Calculations on trigonal tin monoselenide (P3m1) (+1.2% biaxial strain in the (0001) plane) with LDA yield a density of states within about 0.2 eV of the Fermi level of 0.066 states/eV per atom.
With PBEsol, we obtain for hexagonal Dy₂Ni₂Te (P6̄m2) a formation energy of -0.8 eV/atom.
With DD-r2SCANH, we obtain for monoclinic ordered Mg₀.₇₅Hg₀.₂₅O (C2/m) a theoretical smallest direct gap of 3.427 eV.
With HSE06, we obtain for monoclinic AlAsIn₂P₂ (Cm) an electron effective mass of 0.11 m_e.
Calculations on trigonal AlAsGa₂Sb₂ (P3m1) with r²SCAN yield a volume of 27 Å³/atom.
With GFN1-xTB (tight binding), we obtain for laitakarite (Bi₄Se₃) (R3̄m) (+1% biaxial strain in the (0001) plane) a lowest optical phonon at the zone centre (negative if imaginary) of 25.77 cm⁻¹.
With r2SCAN+rVV10, we obtain for trigonal Re₃Se₄Te₂ (P3̄m1) (remark: without LO-TO splitting) a highest zone-center phonon of 244 cm-1.
Calculations on orthorhombic Al₃As₂Sb (Pmn2₁) with PET-MAD-S 1.6 (machine-learned potential) yield a volume of 25 Å³/atom.